Computed values

compound  symmetry  system  theory  remark  result
rhombohedral Ag3CuF8  R-3m  neutral Cu-on-Ag antisite (Cu_Ag), 24-atom cell  r²SCAN  -  net μ_spin per cell 0.000 μB; largest single-site spin moment (m_max) 1.090 μB
rhombohedral CoCuS2  R-3m  (11-20) face, 11.6 Å film  GGA-PBEsol  -  ionisation energy 5.37 eV
tetragonal FeHf2PtSb2  I-42d  -  HSE  -  calculated widest gap in the density of states around EF 1.677 eV; calculated energy gap between occupied and unoccupied states 1.677 eV
monoclinic Al5As2P2Sb  Cm  Ge atom occupying an Al lattice site (Ge_Al) (next to 1 As and 3 P), 1 in 15  r²SCAN  -  unit cell dimension a 7.004 Å; b 4.038 Å; c-axis lattice parameter 16.58 Å; mean dopant-site bond length (CN = 4) 2.514 Å; relative change in mean atomic volume 0.555 %
monoclinic In2Pd  C2/m  Sn atom occupying an In lattice site (Sn_In) (11-fold site), 1 in 24  HSE  -  density of electronic states g(E) within roughly 0.4 eV on either side of the Fermi level 0.309 states/eV per atom
GaAlSe3  R3c  (11-20) surface, 6.4 Å film  GGA-PBEsol  doubtful: the cells may differ in a second way, such as a distortion that only some of them made, so their differences needn't come from the stated change  ionisation energy 5.62 eV
tetragonal caesium superoxide  -  -  r²SCAN  -  density of electronic states g(E) within roughly 0.2 eV on either side of the Fermi level 2.309 states/eV per atom; mean Fermi velocity ⟨vF⟩ 0.929 10⁵ m/s
Cu3Ge  P63/mmc  Ag substituting for Cu, 1 in 18  r²SCAN  -  density of electronic states g(E) within roughly 0.4 eV on either side of the Fermi level 0.262 states/eV per atom
orthorhombic AgCuIn4  Cccm  -  LDA  -  density of electronic states g(E) within roughly 0.4 eV on either side of the Fermi level 0.363 states/eV per atom
L12 PtNi3  Pm-3m  V substituting for Ni, 1 in 24  OFR2  doubtful  density of electronic states g(E) within roughly 0.4 eV on either side of the Fermi level 1.370 states/eV per atom; spin polarization near the Fermi level -49.70 %; net μ_spin per cell 16.2 μB; largest single-site spin moment (m_max) 0.731 μB
tetragonal CaNbRh2  P4/mmm  (110) face, 11.1 Å film  HSE  doubtful: it includes the strain energy of another functional's geometry  surface energy per unit area 1.38 J m-2
Na3Bi  P-3c1  (0001) surface, 14.4 Å film  LDA  -  E_vac − E_CBM 3.07 eV
rhombohedral LaMg8Sb6  R-3  Bi atom occupying a Sb lattice site (Bi_Sb), 1 in 12  r²SCAN  -  density of electronic states g(E) within roughly 0.4 eV on either side of the Fermi level 0.224 states/eV per atom
NaLi2AgI4  I-42m  (100) surface, 9.9 Å film  GGA-PBEsol  -  E_vac − E_CBM 3.45 eV
monoclinic Al3Rh7  C2/m  (100) face, 12.8 Å film  AM05  -  density of electronic states g(E) within roughly 0.2 eV on either side of the Fermi level 1.024 states/eV per atom
SrPtAl2  R-3m  neutral Pt-on-Al antisite, 32-atom cell, from the pure elements  SevenNet-0 (machine-learned potential)  -  energy of formation -0.34 eV
tetragonal CoFeMn2  I4/mmm  -  GGA-PBEsol  doubtful  density of electronic states g(E) within roughly 0.2 eV on either side of the Fermi level 1.120 states/eV per atom; mean Fermi velocity ⟨vF⟩ 3.190 10⁵ m/s; spin polarization near the Fermi level 33.80 %; largest single-site spin moment (m_max) 1.137 μB
monoclinic Ir2La4Rh  C2/m  (001) face, 12.6 Å film  PET-OMat-S (machine-learned potential)  -  surface energy per unit area 0.47 J m-2
orthorhombic B4Ir4RhY2  Fmmm  -  HSE  -  density of electronic states g(E) within roughly 0.4 eV on either side of the Fermi level 0.217 states/eV per atom
rock-salt hafnium(IV) carbide  -  Ag atom occupying a Hf lattice site (Ag_Hf), 1 in 16  GGA-PBEsol  -  density of electronic states g(E) within roughly 0.4 eV on either side of the Fermi level 0.206 states/eV per atom
tetragonal AsCaFRh  P4/nmm  neutral F monovacancy (V_F), 32-atom cell, from the pure elements  HSE  doubtful: it includes the strain energy of another functional's geometry  energy of formation 5.93 eV
rhombohedral Cu5Rh  R32  -  GAM  doubtful: it includes the strain energy of another functional's geometry  formation enthalpy 0.06 eV per atom
monoclinic Cd3Hg6Se4Te8Zn3  C2  -  GGA-PBEsol  -  V/N 30.7 Å3/atom
GdNbO4  C2/c  -  PBEsol+U  -  net μ_spin per cell 28 μB; largest single-site spin moment (m_max) 6.847 μB